With PW6B95-D3(BJ)//ωB97X-D3(BJ), we obtain for the gas-phase protolysis Mo((CH3)3CN)2Cl2 + HCOOH → Mo((CH3)3CN)2(HCOO)Cl + HCl (remark: the same calculation in ωB97M-V missed its lab check on activation energies; the saddle lies below the separated products; a lower saddle may exist) an activation enthalpy at 298 K (from separated reactants, singlet path) of 23.1 kJ/mol.
With rev-vdW-DF2, we obtain for N2O* → NO* + N* on Ru(0001) precovered with 2.9 PF3/nm² (surface cell area 1.02 nm²) (remark: not checked against measurements) a reaction energy (each species adsorbed separately) of -2.13 eV.
With all-electron r2SCAN ΔSCF on r2SCAN+rVV10 geometries, we obtain for a C atom (bonded to 3 H and C; one of 2 alike) of gaseous isopropylamine (iPrNH2) (free molecule) a core-level C 1s binding-energy shift (relative to C bonded to 4 H in gaseous CH4) of -0.40 eV.
Calculations on N(CH3)2-precovered Mo(321) (3.6 N(CH3)2 per nm²) with adsorbed SiH4 (surface cell area 1.11 nm²) with rev-vdW-DF2 (remark: an adsorbed state may be short-lived; only a state on top of the layer, and a chemisorbed one may have been missed; it may split as it lands) yield a net Bader charge on the adsorbate of 0.00 e, a work function change on adsorption of 0.07 eV and a highest harmonic wavenumber of the adsorbate of 2182 cm-1.
With r2SCAN ΔSCF, we obtain for an O atom (neighbours Ga at 1.84 Å (which has 4 O), Ga at 1.92 Å (3 O), Zn at 1.98 Å (5 O); 2.86 Å from the defect) at an O vacancy holding one H (charge -1; as H on metal; the missing O was bonded to 1 Ga and 2 Zn; nearest metals Ga at 1.6 Å, Zn at 1.7 Å, Zn at 2.3 Å, Zn at 3.1 Å and Zn at 3.2 Å) in amorphous In-Ga-Zn oxide (In:Ga:Zn = 1:1:4) (remark: not checked against measurements; a learned potential made the glass; metals trap two of the electrons, and in HSE06 such forms are almost never as stable as charge +1; without the cell's charged background, about 0.2 eV higher per unit of positive charge) a core-level O 1s binding-energy shift (relative to its element's mean in the defect-free film) of -0.04 eV.
With r2SCAN, we obtain for Hf0.5Zr0.5O2, tetragonal, S.G. P42/nmc, cation sites 6.25% Mg and 12.5% Ta (0 GPa, Hf13Zr13Ta4Mg2O64 quasirandom supercell, single configuration) (remark: not checked against measurements; the tetragonal cell is distorted, and is tetragonal only on average) a mean optical permittivity of 4.89.
Calculations on the removal of one surface atom as GaCl3(g) on initially bare GaAs(110), after adsorbing 6.7 HCl per nm² (1.35 nm² cell) with rev-vdW-DF2//r2SCAN+rVV10 (remark: not checked against measurements; a rebuilt layer, which a real surface needn't reach; an upper bound) yield a removal energy (at the easiest site found, with any ligands taken from the surface) of 2.27 eV.
With r2SCAN + T-matrix and Boltzmann transport, we obtain for Fe(i) in β-Si3N4 (neutral charge state, spin moment 2 μ_B, defect density 1×10²⁰ cm⁻³) (remark: this method missed its lab check; leaves out scattering by the defect's spin or reorientation; this method makes the pure crystal's conductivity far too high; rough, as an atom is too loosely held to be harmonic) a mean phonon-defect scattering rate from the force-constant change alone (2 THz) of 0.22 ns⁻¹, a mean phonon-defect scattering rate from the force-constant change alone (3 THz) of 1.8 ns⁻¹, a mean phonon-defect scattering rate from the force-constant change alone (4 THz) of 8.3 ns⁻¹, a mean phonon-defect scattering rate from the force-constant change alone (6 THz) of 86 ns⁻¹, a mean phonon-defect scattering rate from the force-constant change alone (8 THz) of 160 ns⁻¹ and a mean phonon-defect scattering rate from the force-constant change alone (12 THz) of 130 ns⁻¹.
Calculations on H3PO4-induced splitting of InF2(H2O)-OIn(OH)2(H2O) (In2O3 model cluster) at its In–O bond under aqueous conditions (3 extra explicit H2O, [etchant] = 1 M, incoming ligand coordinates to the metal first) with ωB97M-V/C-PCM//B3LYP-D4 (remark: this method missed its lab check; the metal has fewer neighbors than in many solids, so may react far more easily than its film; the metal may hold too few waters; ωB97M-V's barriers on metals are below measured ones; forms with a further bridge, which can be much lower, were left out) yield a Gibbs energy barrier at 25 °C (largest rise from the reactants or any minimum reached first, even off the path) of 45.6 kJ/mol and a log10 of the Eyring rate per bond in s⁻¹ (25 °C, 1 mol/L of etchant) of 4.8.
With harmonic transition-state theory on optB88-vdW//rev-vdW-DF2, we obtain for the elementary step MoO2Cl2(ads) + H(ads) → MoO2Cl(ads) + HCl(ads) on tetragonal MoSi2(112) (Si termination) precovered with 7.3 H nm⁻² (surface cell area 1.24 nm²) (remark: the same calculation in rev-vdW-DF2 missed its lab check on clean surfaces' barriers; the surface itself rearranges; the layer rearranges into a higher form than its reference, and a lower one may exist; an adsorbed state may be short-lived; it may split as it lands; the barrier may be far too high, as the path may not begin at the reactant's lowest pose; may be too fast, as any rise to the separated fragments isn't counted) a log10 of the forward rate constant in s⁻¹ (200 °C, per site at unit coverages) of -16.5, a log10 of the forward rate constant in s⁻¹ (300 °C, per site at unit coverages) of -11.2 and a log10 of the forward rate constant in s⁻¹ (400 °C, per site at unit coverages) of -7.4.
Calculations on the gas-phase reaction MoO2Br2 + Si(OH)3(Si(OH)3) → MoO2(Si(OH)3)Br + SiBr(OH)3 (second reactant: a molecular model of an oxygen vacancy, which is an Si-Si bond; surface modeled: silica) with transition-state theory with Eckart tunneling on ωB97M-V//ωB97X-D3(BJ) (ωB97X-V for some structures) (remark: not checked against measurements; another of the model's groups binds in the highest saddle, which may lie too low; a far lower saddle may exist; another path may be far faster) yield a log10 of the rate constant in cm³ molecule⁻¹ s⁻¹ (100 °C, high-pressure limit) of -29.1, a log10 of the rate constant in cm³ molecule⁻¹ s⁻¹ (200 °C, high-pressure limit) of -26.7, a log10 of the rate constant in cm³ molecule⁻¹ s⁻¹ (300 °C, high-pressure limit) of -25.0 and a log10 of the rate constant in cm³ molecule⁻¹ s⁻¹ (400 °C, high-pressure limit) of -23.8.
With a mean-field microkinetic model on r2SCAN+rVV10//rev-vdW-DF2 (worse than guessing on published processes), we obtain for thermal-mode ALD W on W(110) (precursor: WOCl4, co-reactant: CH3CH2OH) (doses: 10 Pa for 2 s then 100 Pa for 10 s, with 5 s purges) (remark: this model missed its lab check; no growth of W; that may be false, as this functional puts deposition too far uphill) a net W growth per cycle (100 °C) of 0.00 atoms/nm².
Calculations on vacancy-compensated Ga-doped ZrO2 in the antipolar Pbca structure, 6.25% Ga on cation sites, 1.56% V_O on O sites (coherent with the (111) plane of the polar phase at +1% biaxial strain, in its own most stable orientation, one SQS supercell (Zr30Ga2O63)) with HSE06 on r2SCAN+rVV10 geometries (remark: not checked against measurements) yield an energy relative to the polar Pca21 film of 14.4 meV per formula unit.
With r2SCAN, we obtain for Pt(Mg) in periclase (MgO) (charge -2, atom: O with 4 Mg at 1.90 to 2.13 Å and 1 Pt at 2.03 Å, 2.0 Å from the defect) a Bader charge of O (ground state) of -1.45 e and a change in the Bader charge of O (from the perfect crystal) of 0.22 e.
Calculations on the reactant complex of the gas-phase protolysis ScCp2Cl + CH3CH2OH → Sc(CH3CH2O)Cp2 + HCl (singlet spin state) with PW6B95-D3(BJ)//ωB97X-D3(BJ) (remark: not checked against measurements) yield an enthalpy at 298 K relative to the separated reactants of -83.2 kJ/mol.
With PBEsol ΔSCF on r2SCAN+rVV10 geometries, we obtain for a Hf atom (bonded to 4 N, and to 2 O of the surface) of intact adsorbed Hf(NMe2)4 on hydroxylated (-111) surface of monoclinic ZrO2 with 4.5 bridging OH groups per nm² (coverage = 0.75/nm2) (remark: not checked against measurements; a bond of the surface opens; less sure for a transition metal in a compound) a core-level Hf 4f7/2 binding-energy shift (relative to Hf bonded to 4 N in gaseous Hf(NMe2)4) of 0.22 eV.
Calculations on a shorted capacitor of polar (Pca21) Hf0.5Zr0.5O2 (001) between Ti-ended TiN(111) electrodes (8 cation planes thick, ordered alloy, rock-salt TiN strained to fit the film, abrupt single-domain model, polarization counted from cubic fluorite, with Mo in place of the metal of the electrode's first plane at its top interface) with TASK on r2SCAN+rVV10 geometries (remark: not checked against measurements) yield a difference between the polarities in the two interfaces' mean electron barrier (polarized up minus down) of 0.68 eV.
With ωB97M-V//ωB97X-D3(BJ), we obtain for the gas-phase dissociation Cr(C2H4)(CO)5⁻ (in loosely held pieces) → Cr(C2H4)(CO)4⁻ + CO (remark: not checked against measurements) a dissociation energy at 0 K of 0.78 eV.
Calculations on Sb migration by the interstitial mechanism in Ti2N in P42/mnm with optB86b-vdW on r2SCAN geometries (remark: not checked against measurements) yield a migration barrier (along [001]) of 0.80 eV, a migration barrier (in all three dimensions) of 2.23 eV and a solution energy at the highest saddle (against bulk Sb) of 6.28 eV.
Calculations on O vacancy close to the GaN(0001)/Al2O3 interface (interface 1 between GaN (Ga face, (0001)) and amorphous Al2O3, 4.8 Å into the Al2O3) with HSE06 (remark: one site in one model; shallow levels aren't counted; a lower state of another sort isn't counted; a lower structure may be missing) yield a stable charge with the Fermi level at the VBM of GaN of 2 e and a stable charge with the Fermi level at the CBM of GaN of 0.00 e.
Calculations on the aqueous cleavage of the Si-N bond of SiF3-N(SiH3)2 (a cluster model of silicon nitride) by acid hydrolysis with H3O⁺ (1 further explicit water, etchant at 1 mol/L, associative path) with ωB97M-V/SMD//B3LYP-D4 (remark: this method missed its lab check; with so few waters the barrier may be far off; ωB97M-V's Si-N barriers are far below those from measured etch rates) yield a Gibbs energy barrier at 25 °C (largest rise from the reactants or any minimum reached first) of 86.5 kJ/mol, a log10 of the Eyring rate per bond in s⁻¹ (25 °C, 1 mol/L of etchant) of -2.4 and a log10 of the second-order Eyring rate constant per bond in L mol⁻¹ s⁻¹ (25 °C, dilute limit) of -2.4.
Calculations on an ordered monolayer of the amine C4H11N (R-NH2 → RNH2*, R = butyl) on adsorbate-free Ni(111) surface with optB88-vdW on rev-vdW-DF2 geometries (remark: this kind of calculation missed its lab check) yield a packing density with the lowest energy per molecule (out of 3.85, 4.81 and 5.5) of 4.81 molecules/nm².
With PBEsol on HSE06 geometries, we obtain for S on Si's site in 4H-SiC in P63mc (4H polytype, charge -1, spin 1/2, on the quasi-cubic site of Si, about Cs symmetry, nucleus: C with 4 Si at 1.88 to 1.89 Å, 2.96 Å from the atom with the most spin, mean of 2 alike) an isotropic ¹³C hyperfine coupling a of 20.3 MHz, an axial ¹³C hyperfine coupling b (A∥ = a + 2b) of 0.29 MHz and a net spin on the atom (in its Voronoi cell) of 0.012 electrons.
Calculations on an O atom (of a hydroxyl; neighbours Ga at 1.94 Å (which has 4 O), Ga at 2.04 Å (6 O), In at 2.46 Å (3 O); H at 0.982 Å; 0.98 Å from the defect) at interstitial H (charge -1; as a hydroxyl; nearest metals Ga at 2.5 Å, Ga at 2.6 Å, In at 2.9 Å, In at 3.1 Å and Ga at 3.3 Å) in amorphous In-Ga oxide (In:Ga = 1:2) with r2SCAN (remark: such values missed their lab check; a learned potential made the glass; it may ionize in a larger cell; metals trap two of the electrons, and in HSE06 such forms are almost never as stable as charge +1; the sign means little, as η is near 1) yield a quadrupole coupling C_Q of ¹⁷O of -5.17 MHz and a field-gradient asymmetry η of 0.91.